CaBi₂ [Cmcm, no. 63] by r2SCAN+rVV10 -> volumetric mass density 8.29 g/cm^3, E_hull (compound itself excluded from the hull) -14 meV/atom, cohesive energy E_c 3.07 eV/atom, electronic DOS g(E_F) 0.29 per eV per atom
ZrMoC₂ [R-3m, no. 166] by DFT (PBEsol) -> volumetric mass density 7.82 g/cm^3, E_hull (compound itself excluded from the hull) 37 meV/atom, electronic DOS g(E_F) 0.14 per eV per atom
Cu₂TiTa₃O₁₁ [Cc, no. 9] by r2SCAN+U -> volumetric mass density 7.25 g/cm^3, E_hull (compound itself excluded from the hull) 64 meV/atom
Mg₄Zr₁₃O₃₀ [P-1, no. 2] by DFT (r2SCAN) -> volumetric mass density 5.37 g/cm^3, E_hull (compound itself excluded from the hull) 59 meV/atom, cohesive energy E_c 7.07 eV/atom
ScHf₃Zr₂CuTe₂ [P3₁21, no. 152] by r2SCAN+rVV10 -> volumetric mass density 9.54 g/cm^3, E_hull (compound itself excluded from the hull) 29 meV/atom, cohesive energy E_c 5.63 eV/atom, electronic DOS g(E_F) 0.56 per eV per atom
CuNOF₄ [Cc, no. 9] by r2SCAN+rVV10 -> volumetric mass density 3.32 g/cm^3, E_hull (compound itself excluded from the hull) 21 meV/atom, cohesive energy E_c 3.36 eV/atom
SnF₃ [R-3c, no. 167] by r2SCAN+rVV10 -> volumetric mass density 3.86 g/cm^3, E_hull (compound itself excluded from the hull) 193 meV/atom, cohesive energy E_c 3.98 eV/atom, electronic DOS g(E_F) 0.17 per eV per atom
MgTcRuB₂ [Pmc2₁, no. 26] by DFT (PBEsol) -> volumetric mass density 7.75 g/cm^3, E_hull (compound itself excluded from the hull) 86 meV/atom, electronic DOS g(E_F) 0.58 per eV per atom
BiMnO(PO4) [P-1] by r2SCAN+U -> volumetric mass density 5.91 g/cm^3
Ge₂As₂S₇ [P2₁/c, no. 14] by DFT (r2SCAN) -> volumetric mass density 2.73 g/cm^3, E_hull (compound itself excluded from the hull) 2 meV/atom, cohesive energy E_c 3.40 eV/atom
Ag2Zn2GeSiTe6 [P1] by DFT (r2SCAN) -> volumetric mass density 5.62 g/cm^3, E_hull (compound itself excluded from the hull) 88 meV/atom, cohesive energy E_c 2.75 eV/atom
NF₃ [R3c, no. 161] by rev-vdW-DF2 -> volumetric mass density 1.89 g/cm^3
BiIn₂Te₄ [I4/m, no. 87] by r2SCAN+rVV10 -> volumetric mass density 6.30 g/cm^3, E_hull (compound itself excluded from the hull) 78 meV/atom, cohesive energy E_c 2.85 eV/atom
BeSnP2 [P3m1] by DFT (r2SCAN) -> volumetric mass density 4.27 g/cm^3, E_hull (compound itself excluded from the hull) 315 meV/atom, cohesive energy E_c 3.44 eV/atom, electronic DOS g(E_F) 0.26 per eV per atom
Zr2H3S2 [R-3m] by DFT (r2SCAN) -> volumetric mass density 4.28 g/cm^3, E_hull (compound itself excluded from the hull) 173 meV/atom, cohesive energy E_c 4.44 eV/atom, electronic DOS g(E_F) 0.45 per eV per atom
UFeC₂ [P4/nmm, no. 129], NSP calculation by DFT (r2SCAN) -> volumetric mass density 12.14 g/cm^3, cohesive energy E_c 6.41 eV/atom, electronic DOS g(E_F) 0.556 per eV per atom; vs expt.: UFeC2 (tetragonal, P4/nmm): density = 11.52 g/cm³ (X-ray)
GaAl₄N₅ [R3m, no. 160] by DFT (r2SCAN) -> volumetric mass density 3.87 g/cm^3, E_hull (compound itself excluded from the hull) 24 meV/atom, cohesive energy E_c 5.53 eV/atom
MgTiSb₂F₁₂ [P3, no. 143] by r2SCAN+rVV10 -> volumetric mass density 3.99 g/cm^3, E_hull (compound itself excluded from the hull) 47 meV/atom, cohesive energy E_c 4.54 eV/atom
Ca₃MgPd₃ [Cmcm, no. 63] by DFT (PBEsol) -> volumetric mass density 4.92 g/cm^3, E_hull (compound itself excluded from the hull) 2 meV/atom, electronic DOS g(E_F) 0.39 per eV per atom
Cs₂Cd₂Te₃ [I4/m, no. 87] by r2SCAN+rVV10 -> volumetric mass density 4.50 g/cm^3, E_hull (compound itself excluded from the hull) 151 meV/atom, cohesive energy E_c 2.47 eV/atom
Y₂Cu₃Zn₁₂Si₂ [R-3m, no. 166] by DFT (r2SCAN) -> volumetric mass density 7.09 g/cm^3, cohesive energy E_c 2.73 eV/atom, electronic DOS g(E_F) 0.174 per eV per atom
Ca(OH)Br [P6₃mc, no. 186] by r2SCAN+rVV10 -> volumetric mass density 3.35 g/cm^3, E_hull (compound itself excluded from the hull) -66 meV/atom, cohesive energy E_c 4.42 eV/atom
Li2HfPt2Au [P4/mmm] by DFT (r2SCAN) -> volumetric mass density 13.86 g/cm^3, cohesive energy E_c 4.90 eV/atom, electronic DOS g(E_F) 0.213 per eV per atom
Ta₄CoSi [P4/mbm, no. 127] by DFT (r2SCAN) -> volumetric mass density 14.29 g/cm^3, E_hull (compound itself excluded from the hull) 21 meV/atom, cohesive energy E_c 7.29 eV/atom, electronic DOS g(E_F) 0.64 per eV per atom